Simulation summary

amorphous Si₃N₄ with surface densities of 4.3 NH₂ and 4.3 NH per nm², reaction [C5H7O2]* + RuCpEt(CO)2 → [C5H7O2]Ru(C5H5)Et(CO)* + CO (RuCpEt(CO)2 = dicarbonyl(cyclopentadienyl)(ethyl)ruthenium) at a full inhibitor layer of acetylacetone (enol) (bound by Hacac + NH2* → C5H7O2* + NH3; 3.4 per nm²), 1.16 nm² cell by r2SCAN+rVV10 (remark: an unconfirmed saddle; one patch of a glass that a learned potential made; the slab has a lower form) => reacting Ru-O distance at the transition state 2.13 Å, reacting Ru-C distance at the transition state 2.30 Å
a-TiO₂ with a surface OH coverage of 4.1 per nm², reaction Ru(tmm)(CO)3 → Ru(tmm)(CO)2* + CO (Ru(tmm)(CO)3 = tricarbonyl(trimethylenemethane)ruthenium) at a full inhibitor layer of pyridine (bound by pyridine + H* → C5H6N*; 1.4 per nm²), less one molecule per cell,, 1.46 nm² cell by r2SCAN+rVV10 (remark: an unconfirmed saddle; one patch of a glass that a learned potential made) => reacting Ru-O distance at the transition state 2.73 Å, reacting Ru-C distance at the transition state 2.68 Å
a-HfO₂ with a surface OH coverage of 6.7 per nm², reaction [C4H10O3P]* + Ru(tmm)(CO)3 → [C4H10O3P]Ru(tmm)(CO)2* + CO (Ru(tmm)(CO)3 = tricarbonyl(trimethylenemethane)ruthenium) at a full inhibitor layer of butylphosphonic acid (bound by BuPO3H2 + OH* → PC4H10O3* + H2O; 3.3 per nm²), less one molecule per cell,, 1.19 nm² cell by r2SCAN+rVV10 (remark: an unconfirmed saddle; one patch of a glass that a learned potential made) => reacting Ru-O distance at the transition state 2.68 Å, reacting Ru-C distance at the transition state 2.77 Å
pristine (100) surface of TiN, reaction RuO4 → RuO3* + O* at a full inhibitor layer of HCOOH (bound by HCOOH → CHO2* + ½ H2; 5.6 per nm²), less one molecule per cell,, 1.78 nm² cell by r2SCAN+rVV10 => reacting Ru-O distance at the transition state 2.70 Å, reacting Ru-Ti distance at the transition state 3.60 Å, reacting O-Ti distance at the transition state 3.39 Å
amorphous SiO2 with 4.1 OH per nm², reaction [C11H19O2]* + Ru(tmm)(CO)3 → [C11H19O2]Ru(tmm)(CO)2* + CO (Ru(tmm)(CO)3 = tricarbonyl(trimethylenemethane)ruthenium) at a full inhibitor layer of 2,2,6,6-tetramethyl-3,5-heptanedione (enol) (bound by Hthd + OH* → C11H19O2* + H2O; 1.4 per nm²), 1.45 nm² cell by r2SCAN+rVV10 (remark: an unconfirmed saddle; one patch of a glass that a learned potential made; the reference layer relaxed to a lower form; the slab has a lower form) => reacting Ru-O distance at the transition state 2.60 Å, reacting Ru-C distance at the transition state 2.66 Å
a-Ta₂O₅ with a surface OH coverage of 4.7 per nm², reaction [C5H7O2]* + Ru(tmm)(CO)3 → [C5H7O2]Ru(tmm)(CO)2* + CO (Ru(tmm)(CO)3 = tricarbonyl(trimethylenemethane)ruthenium) at a full inhibitor layer of acetylacetone (enol) (bound by Hacac + OH* → C5H7O2* + H2O; 3.1 per nm²), 1.27 nm² cell by r2SCAN+rVV10 (remark: an unconfirmed saddle; one patch of a glass that a learned potential made; the slab has a lower form) => reacting Ru-O distance at the transition state 2.65 Å, reacting Ru-C distance at the transition state 2.56 Å
pristine Cu(111), reaction RuO4 → RuO3* + O* at a full inhibitor layer of methanesulfonic acid (bound by MeSO3H → CH3SO3* + ½ H2; 5.4 per nm²), less one molecule per cell,, 1.48 nm² cell by r2SCAN+rVV10 (remark: the inhibitors move aside, over an unknown barrier; the reference layer relaxed to a lower form) => reacting Ru-O distance at the transition state 2.78 Å, reacting Ru-Cu distance at the transition state 2.67 Å, reacting O-Cu distance at the transition state 1.88 Å
pristine Ru(0001), reaction [C5H7O2]* + Ru(tmm)(CO)3 → [C5H7O2]Ru(tmm)(CO)2* + CO (Ru(tmm)(CO)3 = tricarbonyl(trimethylenemethane)ruthenium) at a full inhibitor layer of acetylacetone (enol) (bound by Hacac → C5H7O2* + ½ H2; 2.5 per nm²), 1.57 nm² cell by r2SCAN+rVV10 => reacting Ru-O distance at the transition state 2.86 Å, reacting Ru-C distance at the transition state 2.87 Å
bare W(110), reaction [C2H3O2]* + Ru(tmm)(CO)3 → [C2H3O2]Ru(tmm)(CO)2* + CO (Ru(tmm)(CO)3 = tricarbonyl(trimethylenemethane)ruthenium) at a full inhibitor layer of acetic acid (bound by AcOH → C2H3O2* + ½ H2; 7.4 per nm²), 1.48 nm² cell by r2SCAN+rVV10 (remark: an unconfirmed saddle) => reacting Ru-O distance at the transition state 3.05 Å, reacting Ru-C distance at the transition state 2.87 Å
amorphous Al2O3 with 7.2 OH per nm², reaction Ru(tmm)(CO)3 → Ru(tmm)(CO)2* + CO (Ru(tmm)(CO)3 = tricarbonyl(trimethylenemethane)ruthenium) at a full inhibitor layer of acetylacetone (enol) (bound by Hacac + OH* → C5H7O2* + H2O; 3.6 per nm²), less one molecule per cell,, 1.11 nm² cell by r2SCAN+rVV10 (remark: an unconfirmed saddle; one patch of a glass that a learned potential made; the slab has a lower form) => reacting Ru-O distance at the transition state 3.02 Å, reacting Ru-C distance at the transition state 2.97 Å
pristine Mo(110), reaction [C2H3O]* + Ru(EtCp)2 → EtCp* + [C2H3O]Ru(EtCp)* (Ru(EtCp)2 = bis(ethylcyclopentadienyl)ruthenium) at a full inhibitor layer of acetic acid (bound by AcOH → C2H3O* + O* + ½ H2; 3.9 per nm²), 1.54 nm² cell by r2SCAN+rVV10 (remark: an unconfirmed saddle; its electronic state is in doubt) => reacting Ru-O distance at the transition state 2.23 Å, reacting Ru-C distance at the transition state (shortest of 5) 3.17 Å, reacting Ru-C distance at the transition state (longest of 5) 5.21 Å, reacting C-Mo distance at the transition state 3.51 Å